{"formula": "gallium zinc oxide (amorphous, 1 Ga per 2 Zn)", "case": "Zn atom (bonded to 4 O at 1.96 to 2.08 Å), defect-free quenched configuration #4", "xc": "r²SCAN", "remark": "such values missed their lab check; a learned potential made the glass; the sign means little, as η is near 1", "electric quadrupole interaction constant C_Q(⁶⁷Zn) [MHz]": -22.8, "quadrupolar asymmetry parameter ηQ": 0.90}
{"formula": "gallium zinc oxide (amorphous, 1 Ga per 5 Zn)", "case": "Zn atom (bonded to 3 O; to 4 O without the defect; 2.71 Å from the defect) at interstitial H (charge +1; as a hydroxyl; nearest metals Zn at 2.5 Å, Zn at 2.6 Å, Zn at 2.6 Å, Zn at 2.7 Å and Zn at 2.7 Å)", "xc": "r²SCAN", "remark": "such values missed their lab check; a learned potential made the glass; includes a lasting rearrangement of the glass", "electric quadrupole interaction constant C_Q(⁶⁷Zn) [MHz]": 49.3, "quadrupolar asymmetry parameter ηQ": 0.43}